{"formula": "ordered In0.5Al0.5As0.75P0.25", "sg": "Pmm2, No. 25", "xc": "HSEsol", "remark": "doubtful: it includes the strain energy of another functional's geometry", "configurational energy (Fmm2 ordering taken as zero) [meV atom⁻¹]": 0.350}
{"formula": "Cs2AgAuI3Cl3", "sg": "Amm2, No. 38", "case": "Amm2 configuration, 67% heteroatomic pairs", "xc": "PBEsol+D3(BJ)", "remark": "doubtful: it includes the strain energy of another functional's geometry", "configurational energy (Fmm2 ordering taken as zero) [meV atom⁻¹]": -12.07}
{"formula": "Li3PS2Se2", "sg": "P-421m, No. 113", "case": "Cmm2 configuration, 29% heteroatomic pairs", "xc": "r²SCAN+SOC", "remark": "doubtful: it includes the strain energy of another functional's geometry", "configurational energy (Fmm2 ordering taken as zero) [meV atom⁻¹]": -21.45}
{"formula": "Cs2AgInBr3Cl3", "sg": "Cmmm, No. 65", "xc": "DFT-PBE", "remark": "doubtful: it includes the strain energy of another functional's geometry", "configurational energy (Fmm2 ordering taken as zero) [meV atom⁻¹]": 32.76}